DFT results

Crystal & Case & Functional & Remark & Critical recoil energy [eV] & Ratio of the recoil energy threshold to the removal energy with atoms held fixed \\
\hline
surface-fluorinated monoclinic HfO$_2$(-111) (F areal density 18.3 nm⁻²) & recoil ejection of F from the surface, θ = 25° from the outward normal, φ random over open azimuths, highest atom F bound to the surface by 1 F-Hf bond, 1.31 nm² cell, T = 0 K & r2SCAN molecular dynamics & not checked against measurements & 7.94 & 1.11 \\